Simulation summary

When a substitutional iron impurity at the copper site (FeCu) in tetragonal Sn₄CuCo (P4/mmm, tetragonal) (site fraction 1/4) is calculated with LDA, the near-Fermi-level density of states (DOS, window half-width ≈ 0.4 eV) is 0.546 states/eV per atom.
When a substitutional rhodium impurity at the iridium site (RhIr) in tetragonal Al₄IrEuSi₂ (P4/mmm, tetragonal) (site fraction 1/4) is calculated with HSE, the near-Fermi-level density of states (DOS, window half-width ≈ 0.4 eV) is 0.202 states/eV per atom, the spin polarisation in the vicinity of the Fermi level is 6.22 %, the total magnetic moment per cell is 27.78 μB and the largest on-site spin moment is 6.922 μB.
When a substitutional mercury impurity at the zinc site (HgZn) in rhombohedral InZn₂AgSc₄ (R3̄m, rhombohedral) (site fraction 1/8) is calculated with r²SCAN, the near-Fermi-level density of states (DOS, window half-width ≈ 0.4 eV) is 0.756 states/eV per atom.
When a substitutional selenium impurity at the iridium site (SeIr) in pyrite IrO₂ (site fraction 1/16) is calculated with r²SCAN+SOC, the near-Fermi-level density of states (DOS, window half-width ≈ 0.4 eV) is 0.542 states/eV per atom.